Calculated properties

GaAl3O6 (R3), Sn substituting for Al (site 2 of 3), 16.7% Sn
functional: DFT-PBE
remark: doubtful
net μ_spin per cell: 0.440 Bohr magnetons
largest local magnetic moment (spin contribution): 0.071 Bohr magnetons